Computed values

Formula, System, Method, Remark, "ΔG_ads (harmonic approximation, 200 °C, 10 Pa) [eV]", "ΔG_ads (harmonic approximation, 300 °C, 10 Pa) [eV]", "ΔG_ads (harmonic approximation, 400 °C, 10 Pa) [eV]"
adsorbed HN(CH3)2 on the Ni-terminated (100) surface of δ-Ni2Si (axis convention b < a < c), -, r²SCAN+rVV10//rev-vdW-DF2, the same calculation in rev-vdW-DF2 missed its lab check on binding energies, -0.41, -0.16, 0.08
Hdmpd adsorbed on Ru(10-15), "Hdmpd: 2,4-dimethyl-1,3-pentadiene", r²SCAN+rVV10//rev-vdW-DF2, the same calculation in rev-vdW-DF2 missed its lab check on binding energies, -2.25, -1.96, -1.66